Calculated properties

With r2SCAN, we obtain for Li6SbAs (Amm2, no. 38) a volume of 17.9 Å³ per atom.

With PBE0@PBE, we obtain for the hexagonal GaN(11-20) surface (8.0 Å film) an electron affinity of 3.36 eV. In the lab, GaN (P63mc) shows an electron affinity of 4.1 eV (n-type).

Calculations on the FeB-type TiSi(001) surface (Pnma, no. 62) (10.0 Å film) with LDA yield a work function of 4.30 eV.

Calculations on a two-dimensional (2D) nanosheet of W2Te3S (Cm, no. 8) (2 layers) with r2SCAN+rVV10 (remark: doubtful) yield an electron affinity of 3.82 eV.